* UPt₂In [No. 225]: PBEsol (remark: not the ground state) DOS near E_F (about ±0.2 eV) 1.450 states/eV per atom, ⟨v_F⟩ 2.640 10⁵ m/s, near-E_F spin polarization 50.17 %, modulus of rigidity (Hill average) 24.34 GPa, Hill Young's modulus E_H 69.55 GPa, elastic stiffness constant C11 215.9 GPa